## La2Lu2S4TeSe (#5)
r2SCAN+D4+SOC results
V/N: 30.4 Å^3/atom